Rb₃Ni₂PaO₆ (#12)
functional: r2SCAN+U shifted to the HSE06 gap
refractive index n for 589 nm light polarised normal to (001): 1.89
refractive index n_b at 589 nm: 1.97
n (E ∥ a, λ = 589 nm): 1.97

Ca₂NF (#160)
functional: r2SCAN shifted to the HSE06 gap
index of refraction at 589 nm for light polarized perpendicular to the c-axis: 2.16
RI at 589 nm (along c): 2.07